| compound | space group | case | theory | remark | mean distance from F to 3 Si neighbours (for the defect's F) [Å] |
|---|---|---|---|---|---|
| 4H-SiC | P63mc | interstitial F, 4H polytype, charge -1, C3v symmetry | RPBE at r²SCAN's lattice | further local modes may be missing | 1.881 |